First-principles data

[DFT (PBEsol)] orthorhombic Nb₁₂VTaZr₂ (Imm2): atomic volume = 18 Å³ per atom
[DFT (PBEsol)] tetragonal Zn₃Ag₂Rh (P4/mmm): atomic volume = 14 Å³ per atom
[HSE06 hybrid DFT] NaAg3ZrSe4 (P-43m): atomic volume = 28 Å³ per atom
[DFT (PBEsol)] PtCo2NiGe4 (Pm): atomic volume = 14 Å³ per atom